| Crystal | Symmetry | Case | Theory | Maximum distance from Hf to its first-shell neighbors [Å] | Average transverse strain [%] |
|---|---|---|---|---|---|
| HfMo3N4 (hafnium molybdenum nitride) | C2/m | -3% strain applied along the [001] axis | DFT (r2SCAN) | 2.239 | 0.682 |